DFT results

| Compound | Case | Theory | Remark | Result |
|---|---|---|---|---|
| monoclinic P21/c Hf₀.₅Zr₀.₅O₂ with uncompensated V_O on 3.12% of the O sites | ε_xx = ε_yy = 0% referred to the polar phase's (001) plane, this phase's own lowest-energy orientation, one SQS realization, Hf₁₆Zr₁₆O₆₂ | r²SCAN+rVV10 | - | mean Born effective charge of Hf 5.28 e; mean Born effective charge of Zr 5.00 e; mean Born effective charge of O -2.65 e |
| C at the Ir/TiN coincidence phase boundary with (111) planes facing each other and Ti-terminated TiN | solute coverage 1 atom per 1.02 nm², 16:13 coincidence cell, 13.9° rotation, TiN strained 0.8% and 0.8% | DFT-PBEsol | the same calculation in r2SCAN missed its lab check; an idealized interface, with no sites tried inside the TiN; the conductor would break within itself first | Rice-Wang change in the work of separation per solute atom (negative if embrittling) (solute on the TiN fracture surface) -0.17 eV |
| a free-standing (001) film of 4 cation layers cut from tetragonal (P42/nmc) ZrO2 | indexed on a 3.6 × 3.6 × 5.2 Å cell, with 2 H2O taken up on each face per 26 Å² cell | LDA on r²SCAN+rVV10 geometries | not checked against measurements; the film left that phase as it relaxed, and what it became depends on the search; sensitive to the arrangement of H | magnitude of the difference between its faces' vacuum levels 0.00 eV |
| amorphous Zr₂Al₂O₇ network | reaction Zr-O + H2O → Zr-OH + H-O of one molecule with one Zr-O bond, for cleavage of one 2.18 Å bond selected for a low transition-state energy, where the attacked Zr has 6 O neighbors and the departing O has 3 Zr neighbors, with angles of 104° and 133° to the bond at that O | r²SCAN+rVV10 | this method missed its lab check on reaction energies; a learned potential made the glass; other bonds change too; the search is unsure in glasses with a metal; the attacked bond doesn't fully break | free energy of reaction (each gas at 1 bar, 25 °C) 0.07 eV; free energy of reaction (each gas at 1 bar, 400 °C) 0.71 eV; free energy of reaction (each gas at 1 bar, 900 °C) 1.52 eV |
| gas-phase reaction GeCl3(NHiPr) → GeCl3 + NHiPr | - | r²SCAN-D4//PBE0-D3(BJ) | not checked against measurements | bond dissociation enthalpy at 298 K 299.9 kJ/mol |
| bare amorphous Al₂O₃ substrate | methoxo(methyl)bis(methylcyclopentadienyl)hafnium adsorbed, 1.11 nm² supercell | ωB97M-V//r²SCAN+rVV10 | not checked against measurements; one patch of a glass that a learned potential made; the adsorbed molecule has a nearly broken bond | molecular adsorption energy (negative if bound) -3.00 eV |
| wurtzite AlN doped with 33.3% Sc on the cation sites | (0001) growth plane, +1% biaxial strain, disorder represented by a single quasi-random Al₃₂Sc₁₆N₄₈ supercell | DFT (LDA) | not checked against measurements | static permittivity perpendicular to c (at fixed strain) 9.91; static permittivity along c (at fixed strain) 14.93 |
| amorphous mixed oxide of indium, gallium and zinc in the atomic proportions 2:2:1 | Zn atom (bonded to 5 O; to 6 O without the defect; 2.67 Å from the defect) at interstitial H (charge -1; as a hydroxyl; nearest metals Zn at 2.3 Å, Zn at 2.4 Å, Ga at 2.7 Å, Zn at 2.7 Å and Ga at 2.7 Å) | LAK on r²SCAN geometries | such values missed their lab check; a learned potential made the glass; the structure isn't a minimum in HSE06; metals trap two of the electrons, and in HSE06 such forms are almost never as stable as charge +1 | quadrupole coupling C_Q of ⁶⁷Zn -28.6 MHz |